Calculated properties

Compound; Space group; Theory; Calculated band gap [eV]
YPtCl₇ (yttrium platinum chloride); R3; DFT-HSE06; 2.8
BaSb2O6; P-31m; DFT-HSE06; 4.8